Compound & Space group & Case & Functional & Remark & Result \\
\hline
interstitial H in non-crystalline In-Zn oxide of metal ratio In:Zn = 2:1 & - & - & HSE06 (relaxed in HSE06) & a learned potential made the glass; not checked against measurements; some of its traps are shallow in r2SCAN, and may ionise in a larger cell & std. dev. across sites of the relative energy of OH with two neighboring trapped electrons vs. the hydride (charge -1) 0.57 eV \\
silicon at a Σ3 (112)[1-10] symmetrical tilt grain boundary in face-centered cubic aluminum & - & substitutional at Al site, 5.12 solute atoms/nm² & r²SCAN + Landauer transport & this method missed its lab check on pure metals' clean boundaries; the solute changed the boundary's structure; may not be converged & increase in resistance-area product over the clean boundary -0.004 fΩ m²; specific resistance 0.335 fΩ m²; R̄ 32.2 %; area-normalized Landauer conductance 0.9609 ×10¹⁵ S/m² \\
substitutional Ru on one Si site 4.4 Å below the Si-terminated (112) surface of tetragonal MoSi$_2$ & - & Ru shifts off the site during geometry optimization & RPBE on rescaled rev-vdW-DF2 geometries & the same calculation in rev-vdW-DF2 missed its lab check on pure metals & substitutional energy of Ru at the Si site (μ_Ru and μ_Si from the pure solids) 2.42 eV \\
hexagonal wurtzite AlN with a cation-site Ca fraction of 2.08% and an anion-site O fraction of 2.08% & - & no applied stress, one SQS realization with cell contents Al$_{47}$CaN$_{47}$O & HSE & the same calculation in r2SCAN+rVV10 missed its lab check & optical dielectric constant normal to the c-axis 4.13; high-frequency dielectric constant parallel to the c axis 4.30 \\
vacant O site near the boundary between non-crystalline SiO$_2$ and non-crystalline InGaZnO$_4$ & - & with the Fermi level at the a-InGaZnO$_4$ VBM and O$_2$ molecules as reference state, 5.3 Å into a-InGaZnO$_4$ from interface 2, bonds to 2 indium and 2 zinc & HSE & one site in one model; not converged with the cell's size; a lower structure may be missing; not checked against measurements & formation energy, charge state +2 -2.73 eV \\
a-Al$_2$O$_3$ with a surface OH coverage of 7.2 per nm² & - & reaction O-H* + MoO2Cl2 → O-MoO2Cl* + HCl at a full inhibitor layer of acetylacetone (enol) (bound by Hacac + OH* → C5H7O2* + H2O; 3.6 per nm²), less one molecule per cell,, supercell area 1.11 nm², p$_{gas}$ = 10 Pa & transition-state theory on optB88-vdW//r²SCAN+rVV10 & not checked against measurements; from a constrained structure, not a true saddle; one patch of a glass that a learned potential made; the slab has a lower form; the top may be a constrained point on the way into the layer; with estimated vibrations & log10(r$_{net}$ / s⁻¹) per site at 250 °C, competing reactions neglected 0.4; log10(r$_{net}$ / s⁻¹) per site at 400 °C, competing reactions neglected 0.3; log10(r$_{net}$ / s⁻¹) per site at 550 °C, competing reactions neglected 0.2 \\
wurtzite GaN & P63mc & Ir on Ga's site, net spin 1 μB at charge +1 and 2 μB at charge 0 & HISS & the carrier changes its orbital on the way; from an extrapolated curve; such barriers missed their lab check, and real ones can be far lower & height of the crossing point above the initial-state minimum in the configuration coordinate diagram, electron capture at q = +1 0.61 eV; height of the crossing point above the initial-state minimum in the configuration coordinate diagram, hole capture at q = 0 0.78 eV \\
gaseous SnCl3(OSiMe3) & - & name: trichloro(trimethylsiloxo)tin & binary-encounter-Bethe (BEB) theory on Hartree-Fock orbitals with an ωB97M-V threshold & not checked against measurements & ionization rate constant K$_{iz}$ for Maxwellian electrons at T$_e$ = 2 eV 2.8e-16 m³/s; ionization rate constant K$_{iz}$ for Maxwellian electrons at T$_e$ = 3 eV 3.1e-15 m³/s; ionization rate constant K$_{iz}$ for Maxwellian electrons at T$_e$ = 5 eV 2.5e-14 m³/s; ionization rate constant K$_{iz}$ for Maxwellian electrons at T$_e$ = 10 eV 1.5e-13 m³/s \\
(La, V) co-doped monoclinic ZrO$_2$ (P21/c) with 6.25% La and 6.25% V on the cation sites & - & no applied stress, one SQS realization with cell contents Zr$_{28}$La$_2$V$_2$O$_{64}$ & GGA-PBEsol & - & average clamped static dielectric constant 23.3; lowest principal low-frequency permittivity at constant strain, electronic plus ionic 18.3; intermediate principal value of the clamped static dielectric tensor 24.1; highest principal component of the static clamped-strain permittivity 27.4 \\
amorphous In-Ga-Zn oxide (In:Ga:Zn = 5:1:6) & - & Zn atom (bonded to 5 O; to 4 O without the defect; 3.39 Å from the defect) at interstitial H (charge +1; as a hydroxyl; nearest metals Zn at 2.5 Å, In at 2.6 Å, In at 2.7 Å, In at 3.1 Å and Ga at 3.2 Å) & r²SCAN & not checked against measurements; a learned potential made the glass; without the cell's charged background, about 0.2 eV higher per unit of positive charge; with the core hole its sign may differ & Zn 1s binding energy shift without final-state effects, relative to the Zn average in the defect-free film 0.27 eV; initial-state chemical shift of the Zn 1s XPS binding energy from the same atom's defect-free value 0.04 eV \\
amorphous In-Ga-Zn oxide (In:Ga:Zn = 2:2:1) & - & O atom (bonded to 1 In, 1 Ga and 2 Zn; to 1 Ga and 2 Zn without the defect; 3.37 Å from the defect) at interstitial H (charge -1; as a hydroxyl; nearest metals Zn at 2.3 Å, Ga at 2.4 Å, Ga at 2.4 Å, In at 2.8 Å and In at 2.9 Å) & r²SCAN & not checked against measurements; a learned potential made the glass; it may ionize in a larger cell; metals trap two of the electrons, and in HSE06 such forms are almost never as stable as charge +1; without the cell's charged background, about 0.2 eV higher per unit of positive charge; with the core hole its sign may differ & O 1s binding energy shift without final-state effects, relative to the O average in the defect-free film 0.04 eV; initial-state chemical shift of the O 1s XPS binding energy from the same atom's defect-free value 0.22 eV \\
a-InGaO (In:Ga = 1:1) & - & O atom (of those within 4 Å) whose 1s level changes most at an O vacancy holding one H (charge +1) & LAK ΔSCF on r²SCAN geometries & not checked against measurements; a learned potential made the glass; some sites include a lasting rearrangement of the glass & 1σ scatter in ΔE$_B$(O 1s) over 12 sites 0.27 eV \\
clean Ir(111) & - & surface Ir atom (bonded to 9 Ir, and to Ti of the adsorbate; 0.1 Å above the adsorbate-free surface's top heavy atom) beside intact adsorbed TiCl4, coverage = 0.98/nm2 & r²SCAN+rVV10 & - & shortest Ir-Ir bond distance 2.66 Å; longest Ir-Ir bond distance 2.83 Å; Ir–Ti bond length to the adsorbate 2.37 Å \\
P at the coherent Rh(111)/Ru(0001) interface & - & in place of rhodium at 1.1 Å from the interface, solute coverage of one atom per 0.75 nm², 1 surface cells matched to 1, twisted by 0°, ruthenium under -0.6% and -0.6% strain & r²SCAN & not checked against measurements; an idealized interface, with no sites tried inside the Ru & segregation energy from substitutional solution in bulk rhodium (negative when the solute is bound) 0.30 eV \\
Si(110) bearing one H per top Si atom, following adsorption of 1.6 HCl per nm² & - & 1.25 nm² supercell & r²SCAN+rVV10 & a rebuilt layer, which a real surface needn't reach; from a provisional projection & mean ICOHP of the intact Si–Si back bonds before modification, for surface Si bonded to 1 H of the added atoms -5.56 eV; mean ICOHP of the intact Si–Si back bonds after modification, for surface Si bonded to 1 added H -5.61 eV \\
gaseous Ni(CO)⁺ & - & doublet, cation of: carbonylnickel & ωB97X-D3(BJ) & - & zero-point energy 0.203 eV \\
free-standing TiO$_2$ in the rutile structure (P42/mnm, (101) slab, thickness = 6 cation layers) & - & (2×1) surface cell of 50 Å², 7 H$_2$O adsorbed per side & r²SCAN+rVV10 & not checked against measurements; some molecules are loosely bound and turn easily; sensitive to the arrangement of H & avg. O bond length (O CN = 2, lower-E$_{vac}$ side) 1.85 Å; average net charge from Bader partitioning for oxygen bonded to 2 cations at the surface with the lower vacuum energy level -1.13 e; avg. O bond length (O CN = 3, lower-E$_{vac}$ side) 1.97 Å; average net charge from Bader partitioning for oxygen bonded to 3 cations at the surface with the lower vacuum energy level -1.19 e; average bond length of 1-fold cation-coordinated OH at the termination with the lower vacuum level 1.95 Å; mean Bader charge on OH coordinated to 1 cation on the lower-vacuum-level side -0.62 e \\
TaSi2 & P6222 & dissolved Au, rich limits set by the pure elements or spontaneous vacancies, ignoring other compounds & optB86b-vdW on r²SCAN geometries & not checked against measurements & equilibrium E$_a$ for interstitial diffusion from the ground-state site, Ta-rich 4.95 eV; equilibrium E$_a$ for interstitial diffusion from the ground-state site, Si-rich 4.27 eV \\
amorphous In-Ga-Zn oxide (In:Ga:Zn = 2:3:1) & - & O atom (bonded to 1 In, 1 Ga and 1 Zn; 3.28 Å from the defect) at an O vacancy holding one H (charge -1; as H on metal; the missing O was bonded to 1 In, 2 Ga and 1 Zn; nearest metals Zn at 1.5 Å, Ga at 1.8 Å, Ga at 2.1 Å, Zn at 2.6 Å and In at 3.6 Å) & HSE06 on r²SCAN geometries & such values missed their lab check; a learned potential made the glass; metals trap two of the electrons, and in HSE06 such forms are almost never as stable as charge +1 & C_Q(¹⁷O) 5.71 MHz \\
InGaZnO$_4$ in the amorphous phase & - & O atom (neighbours Ga at 1.82 Å (which has 4 O), In at 2.10 Å (4 O), In at 2.11 Å (6 O)), pristine, quenched model 7 & r²SCAN ΔSCF & not checked against measurements; a learned potential made the glass & O 1s binding energy relative to the average for oxygen in the defect-free film -0.29 eV \\
gaseous AlH3(NHMe2) & - & - & PBE0-D3(BJ) & - & d(Al-H), centre to ligand 1.605 Å; d(Al-N), centre to ligand 2.043 Å; IAO atomic charge at the Al center 0.52 e; Bader charge of the central Al atom 2.27 e \\
Ru(0001) with adsorbed CH$_4$ & - & - & rev-vdW-DF2 & - & internal C-H bond length of the adsorbate 1.10 Å \\
gas-phase dissociative electron attachment e⁻ + MoCl(NMe2) → Mo(NMe2) + Cl⁻ & - & - & CCSD(T)//ωB97X-D3(BJ) & not checked against measurements & reaction threshold energy from thermochemistry at 0 K 1.12 eV \\
a-InZnO (In:Zn = 1:1) & - & O atom (of a hydroxyl; neighbours In at 2.12 Å (which has 5 O), In at 2.16 Å (5 O), Zn at 2.46 Å (5 O); H at 1.040 Å; 1.04 Å from the defect) at interstitial H (charge +1; as a hydroxyl; nearest metals Zn at 2.4 Å, In at 2.5 Å, Zn at 2.6 Å, In at 2.7 Å and Zn at 2.7 Å), 1 eV line broadening, absolute energy scale set by the measured peak of ZnO & LAK with a full core hole on r²SCAN geometries & such values missed their lab check; a learned potential made the glass; includes a lasting rearrangement of the glass & O K-edge absorption onset at a cross section of 0.25 Mb 532.38 eV; normalized first moment of the O K-edge XAS spectrum over 528–548 eV 539.63 eV; O K-edge XANES peak energy (peak 1 of 4) 533.5 eV; photon energy of O K-edge absorption peak 2 of 4 537.6 eV; photon energy at the 3rd of 4 O K-edge absorption maxima 540.2 eV; location of the 4th of 4 maxima in the O K-edge absorption cross-section 546.4 eV \\